* BrI$_{2}$NbO (C2/m, No. 12), under 1 GPa pressure: vdW-DF-cx V/N 27 A^3/atom
* As$_{3}$Pd$_{4}$Sr$_{2}$ (I$\bar{4}$m2, No. 119): mBEEF V/N 21 A^3/atom